DFT results

N12 predicts that Ni2Si3 (P-4c2, No. 116) has an electronic DOS in a window of about ±0.4 eV centered on the Fermi energy of 0.393 states/eV per atom.

r²SCAN gives Cm3CdO4 (R-3m, No. 166) (remark: doubtful) an electronic DOS in a window of about ±0.4 eV centered on the Fermi energy of 0.366 states/eV per atom.

OFR2 gives UWB4 (Cmmm, No. 65) an electronic DOS in a window of about ±0.4 eV centered on the Fermi energy of 0.683 states/eV per atom, a DOS spin polarization near EF of 20.61 % and a maximum spin magnetic moment on a single atom of 1.034 μ_B.

r²SCAN gives Sc5Ga3 (P63/mcm, No. 193) an electronic DOS in a window of about ±0.4 eV centered on the Fermi energy of 0.972 states/eV per atom.

r²SCAN predicts that Ni5Cu7 (P3m1) (-1.2% biaxial strain in the (0001) plane) has an electronic DOS in a window of about ±0.4 eV centered on the Fermi energy of 0.727 states/eV per atom and a maximum spin magnetic moment on a single atom of 0.636 μ_B.

r²SCAN gives CrZn12 (Im-3, No. 204) (using the CrAl12 cell parameters) an electronic DOS in a window of about ±0.4 eV centered on the Fermi energy of 0.351 states/eV per atom, a DOS spin polarization near EF of 3.66 % and a maximum spin magnetic moment on a single atom of 3.553 μ_B.

GFN1-xTB (tight binding) predicts that ZrSnPt3Se10 (P3m1, No. 156) (biaxial ε∥ = +1.6%, (0001) plane) (remark: doubtful: it relaxed to a cell whose proportions differ from the given one's by over 8%) has an electronic DOS in a window of about ±0.4 eV centered on the Fermi energy of 0.569 states/eV per atom, a strain energy per atom of 2.753 meV per atom and a ⟨σ∥⟩ (tension positive) of 1.458 GPa.

r²SCAN gives Bi5SnS5 (C2/m) an electronic DOS in a window of about ±0.4 eV centered on the Fermi energy of 0.395 states/eV per atom.

r²SCAN gives Ba3Ni2O6 (I4/mmm, No. 139) (biaxial ε∥ = -2.4%, (100) plane) an electronic DOS in a window of about ±0.4 eV centered on the Fermi energy of 0.498 states/eV per atom, a DOS spin polarization near EF of 30.82 %, a maximum spin magnetic moment on a single atom of 0.947 μ_B and a ⟨σ∥⟩ (tension positive) of -4.082 GPa.

WC gives Ti8SiGeC4S2 (Imm2, No. 44) (external pressure of 16 GPa) an electronic DOS in a window of about ±0.4 eV centered on the Fermi energy of 0.320 states/eV per atom.

r²SCAN predicts that Ir8Li3ZnGe4 (I4/mmm, No. 139) has an electronic DOS in a window of about ±0.4 eV centered on the Fermi energy of 0.209 states/eV per atom.

revTPSS gives Hf3NbC2Si2 (P3m1) an electronic DOS in a window of about ±0.4 eV centered on the Fermi energy of 0.380 states/eV per atom.